First-principles data

Calculations on NaTl2Bi (Fm-3m) with r2SCAN, from the optical spectrum yield a plasma frequency ωp of the free electrons of 1.71 eV.